Computed values

## Al₈Ni₂Nb (Immm), ε_biax = +1.5% in the (100) plane
hybrid DFT (HSE06) results
atomic volume: 15.1 Å^3/atom

## Ba2ScAuS6 (Fm-3m)
DFT (PBEsol) results
atomic volume: 23.1 Å^3/atom